Computed values

We ran GGA-PBEsol on LaCoSnN (space group P4/nmm) and found that its magnetic moment is 0.08 μB per atom.

When orthorhombic Co-Ni-Ag-Al compound CoNi6AgAl8 (space group No. 65) is calculated with GGA-PBEsol, the magnetic moment is 0.02 μB per atom.

When rhombohedral PtMnO2 (platinum manganese oxide) (space group No. 166) is calculated with r²SCAN, the magnetic moment is 0.97 μB per atom.

When Pt2FeCo (space group Imm2) is calculated with SOGGA, the magnetic moment is 1.38 μB per atom.

We ran HSE on tetragonal Sr3Cu2Fe2O5Se2 (space group No. 139) and found that its magnetic moment is 0.71 μB per atom.

We ran GGA-PBEsol on rhombohedral Ti-Al-Cu compound TiAlCu3 (space group No. 160) (ordered, space group R3m, 57% unlike pairs) and found that its magnetic moment is 0.05 μB per atom.

We ran r²SCAN on tetragonal Ti-Co compound TiCo3 (space group No. 139) (remark: doubtful) and found that its magnetic moment is 0.92 μB per atom.

When tetragonal Mn-Co compound Mn4Co5 (space group No. 139) is calculated with GAM, the magnetic moment is 2.57 μB per atom.